Task: estimate the r2SCAN result for orthorhombic AlDy2 in Pnma.
Answer: ρ × λ (worst axis) 32.0 ×10⁻¹⁶ Ω m²

Q: What does r2SCAN give for tetragonal AlCu4Pd5 in P4/mmm?
A: The ρ × λ (worst axis) is 18.2 ×10⁻¹⁶ Ω m².

Task: estimate the r2SCAN result for epsilon-diiron carbide in P-31m.
Answer: ρ × λ (worst axis) 13.8 ×10⁻¹⁶ Ω m² and spin polarization of the current -28 %

Q: What does r2SCAN give for orthorhombic AlCrTa in Imma?
A: The ρ × λ (worst axis) is 32.5 ×10⁻¹⁶ Ω m².

Task: estimate the r2SCAN result for orthorhombic Ni5Cr3 in Cmmm.
Answer: ρ × λ (worst axis) 13.0 ×10⁻¹⁶ Ω m² and spin polarization of the current -5 %

Task: estimate the r2SCAN result for orthorhombic Ag6Mg6La in Immm.
Answer: ρ × λ (worst axis) 17.4 ×10⁻¹⁶ Ω m²

Task: estimate the r2SCAN result for tetragonal Cu3Pd12Rh in P4/mmm.
Answer: ρ × λ (worst axis) 12.5 ×10⁻¹⁶ Ω m² and spin polarization of the current 33 %

Task: estimate the r2SCAN result for orthorhombic SnPd2Ba2 in Immm.
Answer: ρ × λ (worst axis) 76.8 ×10⁻¹⁶ Ω m²

Task: estimate the r2SCAN result for orthorhombic Zn3Zr2Y3 in Immm.
Answer: ρ × λ (worst axis) 40.7 ×10⁻¹⁶ Ω m²

Q: What does r2SCAN give for Mg5NiRh4 in P4/mmm?
A: The ρ × λ (worst axis) is 18.4 ×10⁻¹⁶ Ω m².

Q: What does r2SCAN give for Ti6C5 in C2/m?
A: The ρ × λ (worst axis) is 25.4 ×10⁻¹⁶ Ω m².

Task: estimate the r2SCAN result for orthorhombic AlCo3 in Cmcm.
Answer: ρ × λ (worst axis) 10.2 ×10⁻¹⁶ Ω m² and spin polarization of the current 76 %

Task: estimate the r2SCAN result for Ca2AlSi2 in P4/mbm.
Answer: ρ × λ (worst axis) 22.1 ×10⁻¹⁶ Ω m²

Q: What does r2SCAN+U give for Yb2PdWO6 in C2/m?
A: The ρ × λ (worst axis) is 249 ×10⁻¹⁶ Ω m² and the spin polarization of the current is -100 %.

Task: estimate the r2SCAN result for monoclinic Ni3Sc4Y2C3 in C2/c.
Answer: ρ × λ (worst axis) 116 ×10⁻¹⁶ Ω m²

Task: estimate the r2SCAN result for monoclinic Mn3Tl2S6 in C2/m.
Answer: ρ × λ (worst axis) 46.2 ×10⁻¹⁶ Ω m² and spin polarization of the current 100 %

Q: What does r2SCAN give for tetragonal IrCuAgF6 in P4_2nm?
A: The ρ × λ (worst axis) is 366 ×10⁻¹⁶ Ω m² and the spin polarization of the current is -100 %.

Task: estimate the r2SCAN result for orthorhombic GaY2P in Cmcm.
Answer: ρ × λ (worst axis) 163 ×10⁻¹⁶ Ω m²

Task: estimate the r2SCAN+U result for rutile MoO2 in P42/mnm.
Answer: ρ × λ (worst axis) 70.4 ×10⁻¹⁶ Ω m² and spin polarization of the current 100 %

Task: estimate the r2SCAN result for hexagonal RuV3Zr2 in P6_3/mmc.
Answer: ρ × λ (worst axis) 20.0 ×10⁻¹⁶ Ω m²

Task: estimate the r2SCAN result for trigonal In2Zn2Pt4Ba3 in P-3m1.
Answer: ρ × λ (worst axis) 47.4 ×10⁻¹⁶ Ω m²

Q: What does r2SCAN give for orthorhombic SnCu2Ca2 in Immm?
A: The ρ × λ (worst axis) is 30.7 ×10⁻¹⁶ Ω m².

Task: estimate the r2SCAN result for tetragonal Sn3Pd4Ba2Sb in P-4m2.
Answer: ρ × λ (worst axis) 59.1 ×10⁻¹⁶ Ω m²

Task: estimate the r2SCAN result for orthorhombic Sn6MgSr in Amm2.
Answer: ρ × λ (worst axis) 26.4 ×10⁻¹⁶ Ω m²